Computed values

TiO2(B) [#12]; GGA-PBE; formation energy: -3.03 eV atom⁻¹ [experimental value: TiO2 (TiO2 type): formation enthalpy -945 kJ/mol]
orthorhombic Pb5Sn2S4Se3 [#44]; PET-OMat-S (machine-learned potential); formation energy: -0.51 eV atom⁻¹
monazite-type SrCrO4; GGA-PBE (remark: doubtful: it includes the strain energy of another functional's geometry); formation energy: -2.35 eV atom⁻¹ [experimental value: formation enthalpy -1435 kJ/mol (monoclinic)]
hexagonal Ti2NBr [#187]; GGA-PBE; formation energy: -0.81 eV atom⁻¹
monoclinic BiSbSeTe2 [#6], sheet, 1-layer; LDA; formation energy: -0.14 eV atom⁻¹
monoclinic Ta3Nb3C5N [#6]; MACE-MPA-0 (machine-learned potential); formation energy: -0.28 eV atom⁻¹
trigonal In2AlNP2 [#156]; r²SCAN; formation energy: -0.29 eV atom⁻¹
monoclinic In6P4SbAs [#8]; r²SCAN; formation energy: -0.34 eV atom⁻¹
monoclinic PdTaNbSe6 [#8], sheet, 1-layer; GGA-PBE (remark: doubtful: it includes the strain energy of another functional's geometry); formation energy: -0.69 eV atom⁻¹
rhombohedral Ti2N2ClBr [#160]; PBE+D3(BJ); formation energy: -1.55 eV atom⁻¹
orthorhombic Ti2NbVGe8 [#21]; rev-vdW-DF2 (remark: doubtful: it includes the strain energy of another functional's geometry); formation energy: -0.36 eV atom⁻¹
3C-SiC [F-43m]; PBE+D3 (remark: doubtful: it includes the strain energy of another functional's geometry); formation energy: -0.29 eV atom⁻¹ [experimental value: formation enthalpy -65.3 kJ/mol (β, cubic, 298 K)]
tetragonal CuSnO2 [#99], sheet, 1-layer; PBE+D3 (remark: doubtful: it includes the strain energy of another functional's geometry); formation energy: -0.76 eV atom⁻¹
cubic LuH2; PBE+D3 (remark: doubtful: it includes the strain energy of another functional's geometry); formation energy: -0.75 eV atom⁻¹ [experimental value: formation enthalpy -208 kJ/mol]
cubic CsKSe [#216]; GGA-PBEsol; formation energy: -1.06 eV atom⁻¹
SrBi2O6 [P-31m]; GGA-PBEsol; formation energy: -1.43 eV atom⁻¹
orthorhombic SnHf2O6 [#21]; GGA-PBEsol; formation energy: -2.56 eV atom⁻¹
PtNiSi2 [Pmn21]; GGA-PBE (remark: doubtful: it includes the strain energy of another functional's geometry); formation energy: -0.54 eV atom⁻¹
Bi4S5Te [C2/m]; PBE+D3; formation energy: -0.35 eV atom⁻¹
tetragonal Li4AgCl5 [#139]; PET-MAD-S 1.6 (machine-learned potential); formation energy: -1.78 eV atom⁻¹
rhombohedral GeBiSbTe4 [#160]; rev-vdW-DF2; formation energy: -0.14 eV atom⁻¹
orthorhombic ordered Ge0.5Si0.5O2 [#20]; GGA-PBE; formation energy: -2.17 eV atom⁻¹
hexagonal antiperovskite BiBa3N; SevenNet-0 (machine-learned potential); formation energy: -0.85 eV atom⁻¹
monoclinic Ti3TaNb2C6 [#10]; r²SCAN; formation energy: -0.92 eV atom⁻¹